Simulation summary

With DFT (r2SCAN), we obtain for HoCuSnCl6 [R3] a density of 3.71 g/cm³ and an energy above competing phases of 44 meV/atom.